DFT results

Task: estimate the DFT-LDA result for the (001) surface of C49 TiSi2 (Cmcm) (5.4 Å film) (remark: doubtful: it includes the strain energy of another functional's geometry).
Answer: surface energy σ 2.09 J/m^2

Q: What does rev-vdW-DF2 give for a (11-20)-oriented ordered PbS0.5Se0.5 surface (R-3m, #166) (8.6 Å thick)?
A: The surface energy σ is 0.43 J/m^2.

Q: What does rev-vdW-DF2 give for a (110)-oriented Zr4TaC5 surface (I4/mmm, #139) (9.2 Å thick) (remark: doubtful: it includes the strain energy of another functional's geometry)?
A: The surface energy σ is 1.85 J/m^2.

Q: What does DFT (PBE) give for the (11-20) surface of ScVC2 (R-3m) (6.1 Å film)?
A: The surface energy σ is 2.30 J/m^2.